Computed values

Q: What does DFT (r2SCAN) give for BaVC (Pmm2)?
A: The total magnetic moment per atom is 0.02 μB/atom.